Calculated properties

Formula; Symmetry; Method; Remark; Result
RbNaHI; P4mm; SevenNet-l3i5+D3(BJ) (machine-learned potential); without LO-TO splitting; highest phonon wavenumber at q = 0 (without LO–TO splitting) 669 cm⁻¹
BaCaPb2O6; P4/mmm; SevenNet-l3i5 (machine-learned potential); -; lowest Γ-point phonon frequency excluding acoustic modes (imaginary reported as negative) -183.8 cm⁻¹